DFT results

According to DD-PBE0 on HSE06 geometries, substitutional cadmium on the aluminum site (Cd_Al) in alpha-Al₂O₃ (R3̄c) (charge +1, spin 1, about C3 symmetry, nucleus: O with 3 Al at 1.88 to 2.01 Å and 1 Cd at 2.15 Å, with the most spin, mean of 3 alike) has an isotropic ¹⁷O hyperfine coupling a of -18.2 MHz, an axial ¹⁷O hyperfine coupling b (A∥ = a + 2b) of -25.3 MHz, a quadrupole coupling eQVzz/h of ¹⁷O of -5.01 MHz and a net spin on the atom (in its Voronoi cell) of 0.292 electrons.
According to HSE, an iodine substitutional (I_C) in cubic diamond (C) (defect charge +2, spin magnetic moment 1 μ_B) (remark: from a small supercell, whose images affect the defect strongly) has a distance from I to C (the nearest C) of 1.89 Å, a stretching force constant between I and C (the nearest C) of 27.6 eV/Å², a distance from I to C (the 2nd to 3rd nearest C) of 1.89 Å, a stretching force constant between I and C (the 2nd to 3rd nearest C) of 20.9 eV/Å², a distance from I to C (the 4th nearest C) of 1.92 Å and a stretching force constant between I and C (the 4th nearest C) of 23.5 eV/Å².
At the rev-vdW-DF2 level, a ZrSSe/ZrSe₂ van der Waals bilayer sliding from AbC AbC to AbC BcA stacking, upper ZrSSe layer with Se facing ZrSe₂, S facing vacuum and Zr in between (stacking sequence read from the bottom up, capital letters denote anions, lattice-matched by strain) (remark: not checked against measurements) shows a lattice constant of 3.740 Å, a change in the electrostatic potential step (vacuum above minus below) of -1.6 mV and a switchable 2D polarization (half the magnitude of the change in the vertical dipole per area) of 0.007 pC/m.
At the RPBE on rescaled r2SCAN geometries level, a freestanding 1.31 nm (0001) film of hexagonal TaSi₂ (P6₂22) (number of atomic layers N = 6) (remark: not checked against measurements) shows an excess energy over the bulk crystal (0 K) of 0.307 eV/atom and an excess energy per nominal surface area (0 K) of 2.19 J/m².
At the PBEsol on HSE06 geometries level, the sulfur–oxygen complex (S_As–O_As) in cubic GaAs (charge +1, spin 1/2, about Cs symmetry, nucleus: As with 4 Ga at 2.45 to 2.47 Å, 10.12 Å from the atom with the most spin) (remark: this charge is never the stable one) shows a net spin on the atom (in its Voronoi cell) of 0.006 electrons.
According to rev-vdW-DF2 on r2SCAN+rVV10 geometries, the reaction Sn-O + CH3OH → Sn-OCH3 + H-O of one molecule with one Sn-O bond in SnO₂ glass (one site chosen for a low-lying TS, d(Sn–O) = 1.93 Å, ∠Sn–O–Sn = 141°, 5 O on the attacked Sn, 2 Sn on the leaving O) (remark: not checked against measurements; a learned potential made the glass; other bonds change too; the search is unsure in glasses with a metal) has an energy of the molecule beside the bond before it reacts (relative to the free gas and the empty glass) of 1.42 eV.
At the HSE level, substitutional gold on the silicon site (Au_Si) in zinc-blende SiGe (an ordered alloy, charge +1, spin 1, about C1 symmetry, nucleus: Si with 4 Ge at 2.38 to 2.40 Å, 3.99 Å from the atom with the most spin) (remark: the ground state is unsure) shows a net spin on the atom (in its Voronoi cell) of 0.038 electrons, a net s spin on the atom (in its PAW sphere) of 0.001 electrons, a net p spin on the atom (in its PAW sphere) of 0.012 electrons and a net d spin on the atom (in its PAW sphere) of 0.003 electrons.
According to HSE06 on r2SCAN geometries, an O atom (bonded to 1 Ga and 3 Zn; 3.34 Å from the defect) at an O vacancy (charge +2; the missing O was bonded to 1 Ga and 3 Zn; nearest metals Zn at 2.0 Å, Zn at 2.5 Å, Zn at 2.8 Å, Zn at 2.8 Å and Ga at 3.0 Å) in amorphous multicomponent oxide with In, Ga and Zn cations in a mole ratio of 1:3:6 (remark: such values missed their lab check; a learned potential made the glass; includes a lasting rearrangement of the glass; the sign means little, as η is near 1) has a quadrupole coupling C_Q of ¹⁷O of 2.25 MHz.